DFT results

OH-terminated amorphous HfO2 (6.7 OH nm⁻²), surface O atom (bonded to 3 Hf, and to In of the adsorbate; 2.5 Å below the adsorbate-free surface's top heavy atom) beside intact adsorbed InMe3, θ = 0.84 nm⁻²
functional: r2SCAN on r2SCAN+rVV10 geometries
remark: one small patch, and a learned potential made the glass
net Bader charge of the oxygen atom in the ground state: -1.36 e
atoms-in-molecules (AIM) charge on O with the core vacancy present and its charge counted: -0.84 e

α-cristobalite SiO2(101) surface with 4.9 single silanol groups per nm², O atom (in C3H11HfO6Ti; bonded to Ti and Hf; accepting an H bond from O) of the adsorbed product of the step Hf-O-H* + Ti(OMe)4 → Hf-O-Ti(OMe)3* + MeOH (earlier: HfCl4 binds at O-H and loses Cl as HCl, then H2O replaces the grafted group's Cl with OH, releasing HCl (three times)), θ = 0.61 nm⁻²
functional: r2SCAN on r2SCAN+rVV10 geometries
remark: the product may have lower forms
net Bader charge of the oxygen atom in the ground state: -1.18 e
atoms-in-molecules (AIM) charge on O with the core vacancy present and its charge counted: -0.72 e
screening electrons gained by the adsorbate with the core hole (Bader count, which overstates charge transfer): 0.13

IGZO (P2/m), H interstitial defect adjacent to an Al dopant on a Ga site, Ga and Zn ordered in rows, charge +1, atom: O with 1 H at 0.97 Å, 1 Al at 1.86 Å and 2 Zn at 2.11 to 2.12 Å, 1.0 Å from the defect
functional: r2SCAN
net Bader charge on O in the ground state: -1.41 e
Bader charge difference Δq of O (defective minus pristine crystal): -0.11 e

alpha-alumina, native O interstitial adjacent to a Cl dopant on an O site, charge -1, atom: O with 4 Al at 1.86 to 1.92 Å and 3 O at 2.13 to 2.26 Å, part of the defect
functional: r2SCAN
net Bader charge on O in the ground state: -1.65 e
Bader charge difference Δq of O (defective minus pristine crystal): 0.02 e

monoclinic zirconia (P2_1/c), H interstitial defect adjacent to a Mg dopant on a Zr site, charge state -1
functional: r2SCAN
Bader effective charge of an individual O atom at a distance of 3.0 Å from the defect center: -1.38 e
Bader effective charge of an individual Zr atom at a distance of 3.1 Å from the defect center: 2.66 e
Bader effective charge of an individual O atom at a distance of 3.2 Å from the defect center: -1.36 e
mean Bader charge per atom for 2 O atoms lying 3.3 Å from the defect center: -1.30 e
Bader effective charge of an individual Zr atom at a distance of 3.3 Å from the defect center: 2.64 e
Bader effective charge of an individual O atom at a distance of 3.6 Å from the defect center: -1.37 e